Simulation summary

HF assisted by trifluoroacetic acid at T = 220 °C and P = 20000 Pa | PySCF (B3LYP, small basis) (remark: the pressure is the additive's, beside 1,000 Pa of HF) | fraction of the nitride etch rate due to the additive 0.98 | E(TS) on oxide with the co-reactant 0.11 eV | base-10 logarithm of the etch rate of the nitride in nm/min -0.74 | log₁₀(selectivity for nitride) 3.81